First-principles data

Crystal & Case & Functional & Total energy per atom referenced to zero strain [meV per atom] & avg. in-plane stress (+ = tension) [GPa] \\
\hline
CuPt-ordered InGaSb2 & biaxially strained by +1% in the (0001) plane & PET-OMat-S (machine-learned potential) & 1.826 & 0.837 \\